Simulation summary

interstitial H in a non-crystalline In-Hf-Zn mixed oxide (In:Hf:Zn = 3:1:2 by moles of metal), charge state +1, H forms a hydroxyl on an O with three In neighbours (2.11, 2.22, 2.37 Å), nearest other O 1.62 Å from H | DFT (r2SCAN) (remark: a learned potential made the glass; this method's wavenumbers just missed their lab check) | harmonic O-H stretching frequency: 2876 cm-1 | d(O–H): 1.007 angstrom | Bader charge on H: 0.62 e
interstitial H in amorphous In-W oxide (In:W = 14:1), charge +1, as a hydroxyl whose O is bonded to In at 2.25 Å, In at 2.26 Å, In at 2.28 Å, with the next O 1.84 Å from H | DFT (r2SCAN) (remark: a learned potential made the glass; this method's wavenumbers just missed their lab check) | harmonic O-H stretching frequency: 3577 cm-1 | d(O–H): 0.973 angstrom | Bader charge on H: 0.62 e
interstitial H in a non-crystalline In-Ga-Mg mixed oxide (In:Ga:Mg = 1:1:1 by moles of metal), in charge state +1, bonded as H–O(Ga)(In)2 with O–Ga 1.92 Å and O–In 2.30, 2.38 Å, next O 1.72 Å from H | DFT (r2SCAN) (remark: a learned potential made the glass; this method's wavenumbers just missed their lab check) | harmonic O-H stretching frequency: 3087 cm-1 | d(O–H): 0.999 angstrom | Bader charge on H: 0.63 e